DFT-PBEsol predicts that NaLi₂LuP₂ (space group P3̄m1, #164) (remark: without LO-TO splitting) has an ω_max(Γ) of 465 cm-1. DFT-r2SCAN gives Eu2SiN2O2 (space group P-3m1) a net spin moment of 1.71 Bohr magnetons per atom. DFT-HSE06 predicts that CrAl₃ (space group I4/mmm, #139) (remark: not the ground state) has a net spin moment of 0.67 Bohr magnetons per atom. r2SCAN+rVV10 gives WNbSeTe₃ (space group P3m1, #156) a V/N of 25.2 Å³/atom. vdW-DF2 predicts that ZnBi₂ (space group P3̄m1, #164) has a stiffness matrix element C33 of 29.11 GPa, a stiffness matrix element C44 of 8.37 GPa, a ν (Hill average) of 0.283, a vL (polycrystal) of 2.107 km/s, a speed of sound (shear waves, polycrystal) of 1.159 km/s and a Debye temperature from elastic constants of 118.7 K. DFT-r2SCAN predicts that cubic FeBiO₃ (remark: not the ground state) has a calculated band gap of 0.26 eV. HSE12s predicts that MgAg₂MnO₄ (space group P2/m, #10) ((001) in-plane biaxial strain of -2.25%) has a maximum spin magnetic moment on a single atom of 3.106 Bohr magnetons. HISS+SOC predicts that AlAsS4 (space group I-4) has a calculated smallest valence-to-conduction band gap at the same k-point of 3.724 eV, a Voigt–Reuss–Hill shear modulus of 15.35 GPa, a Young's modulus E in the Hill approximation of 37.61 GPa, a stiffness matrix element C11 of 42.40 GPa, a stiffness matrix element C12 of 0.49 GPa and a stiffness matrix element C13 of 22.53 GPa. DFT-r2SCAN gives Zn₃Ga₃Si₂TaO₁₄ (space group P321, #150) a calculated smallest valence-to-conduction band gap at the same k-point of 3.526 eV. rSCAN predicts that FeSi-type CrGe ((001) in-plane biaxial strain of -3%) (remark: doubtful) has a V/N of 13.3 Å³/atom. OFR2 gives TiFe₄In (space group F4̄3m, #216) (remark: doubtful) a DOS near EF (about ±0.2 eV) of 0.622 states/eV per atom, a spin polarisation near the Fermi level of 10.94 % and a maximum spin magnetic moment on a single atom of 1.865 Bohr magnetons. DFT-PBEsol predicts that Hf2SSeTe2 (space group Pmm2) (at 1.5 GPa) has a V/N of 26.5 Å³/atom. vdW-DF3-opt2 predicts that gray As (space group R-3m) (+2% uniaxial strain along [1-100]) (remark: without LO-TO splitting) has an ω_max(Γ) of 238 cm-1. As measured, unstrained As (R-3m) has a highest zone-centre phonon of 257 cm⁻¹ (A1g mode, crystalline arsenic, Raman). DFT (LDA) predicts that CS2 (space group Pa-3) has a calculated band gap of 2.73 eV. DFT-PBEsol predicts that SrNiGa₆ (space group P4/mmm, #123) (lattice fixed to that of CaNiGa₆) has a B0 of 88 GPa. r2SCAN+D3(BJ)-ATM predicts that YPdAl₅ (space group P4/mmm, #123) (+0.5% uniaxial strain parallel to [100]) has a DOS near EF (about ±0.2 eV) of 0.284 states/eV per atom, a strain-induced change in total energy of 0.278 meV atom⁻¹ and a longitudinal stress in uniaxial tension (+) or compression (−) of 0.979 GPa.